Calculated properties

Na2CN2 (C2/m, No. 12) by r2SCAN -> average volume per atom 12.8 Å³ per atom
ordered NbGe0.5Si0.5Sb (P-4m2, No. 115), (001) face by r²SCAN+rVV10 -> work function φ 4.97 eV